Computed values

r²SCAN-D4/SMD//B3LYP-D4 gives the aqueous oxidation of the Si-C bond of Si(OSiH3)3-CH3 (a cluster model of a low-k organosilicate) by peracetic acid (3 further explicit waters, etchant at 1 mol/L, multistep oxidation) (remark: this method missed its lab check; the change with temperature is unreliable) a log₁₀(k_TST/s⁻¹) per bond (80 °C, [etchant] = 1 M) of -4.9.
PBE0-D3(BJ)/SMD//B3LYP-D4 gives aqueous-phase scission of the silicon–oxygen bond in Si(OH)3-OSi(OH)F2 (a molecular model for SiO2) by the OH⁻ ion (1 M etchant, 3 more waters treated explicitly, associative channel) (remark: this method missed its lab check; the change with temperature is unreliable) a log₁₀(k_TST/s⁻¹) per bond (80 °C, [etchant] = 1 M) of 2.6.
r²SCAN-D4/SMD//B3LYP-D4 gives aqueous Si–N hydrolysis (cluster: Si(CH3)(NH2)2-NHSiH3, model for: SiCN, reagent: H2O, assisting species: H3PO4) (1 M etchant, 3 more waters treated explicitly, associative channel) (remark: this method missed its lab check; the change with temperature is unreliable; probably overstates the barrier, as another protonated group would leave first; ωB97M-V's Si-N barriers are far below those from measured etch rates) a log₁₀(k_TST/s⁻¹) per bond (80 °C, [etchant] = 1 M) of 7.2 and a log₁₀(k_TST/s⁻¹) per bond (160 °C, [etchant] = 1 M) of 7.8.
r²SCAN-D4/SMD//B3LYP-D4 gives the wet-etch step in which aqueous HF2⁻ cleaves Si(OH)3-Cl at the Si-Cl bond (1 M etchant, 3 more waters treated explicitly, associative channel) (remark: this method missed its lab check; the change with temperature is unreliable) a log₁₀(k_TST/s⁻¹) per bond (80 °C, [etchant] = 1 M) of 7.8.